Computed values

Within DFT-r2SCAN, NiSi2 (space group Fm-3m) (fluorite-type structure, in shear on (111) along [11-2], other stresses relaxed) is found to have a minimum Si–Si distance at maximum stress among atoms that are neighbors in the unstrained crystal of 2.34 Å, a longest Si–Si bond length at peak stress (bonds as defined in the unstrained crystal) of 2.99 Å, a min. Ni-Si distance at max. stress (neighbors defined at zero strain) of 2.3 Å and a maximum Ni–Si bond length at peak stress (bonds as defined in the unstrained crystal) of 2.47 Å.